When CaY4N4 (P2/m) is calculated with GGA-PBEsol, the calculated density is 5.09 g cm⁻³, the formation energy with respect to competing phases is 87 meV atom⁻¹ and the electronic DOS g(E_F) is 0.23 per eV per atom.
When In₂Ge₂TeSe (R3m) is calculated with r2SCAN+rVV10, the calculated density is 5.51 g cm⁻³, the formation energy with respect to competing phases is 29 meV atom⁻¹ and the cohesion energy is 3.43 eV atom⁻¹.
When Cr22ReO68(PO4) (Pm) is calculated with r2SCAN+rVV10, the calculated density is 3.18 g cm⁻³, the formation energy with respect to competing phases is 65 meV atom⁻¹ and the cohesion energy is 4.77 eV atom⁻¹.
When tricopper antimonide (I-43d) is calculated with r²SCAN, the calculated density is 8.35 g cm⁻³, the formation energy with respect to competing phases is 90 meV atom⁻¹, the cohesion energy is 3.47 eV atom⁻¹ and the electronic DOS g(E_F) is 0.21 per eV per atom.
We ran r2SCAN+D4 on TaMoTe₄ (Pmma) and found that its calculated density is 8.21 g cm⁻³, its formation energy with respect to competing phases is 22 meV atom⁻¹ and its electronic DOS g(E_F) is 0.51 per eV per atom.
We ran r²SCAN on BaAc₂O₄ (I-42d) and found that its calculated density is 8.84 g cm⁻³ and its cohesion energy is 6.20 eV atom⁻¹.
We ran r²SCAN on Ba₄Sc₃NpO₁₂ (Im-3m) and found that its calculated density is 6.27 g cm⁻³, its formation energy with respect to competing phases is 48 meV atom⁻¹ and its cohesion energy is 6.28 eV atom⁻¹.
We ran r2SCAN+rVV10 on Ge₂SeS (R3m) and found that its calculated density is 4.74 g cm⁻³, its formation energy with respect to competing phases is 22 meV atom⁻¹ and its cohesion energy is 3.72 eV atom⁻¹.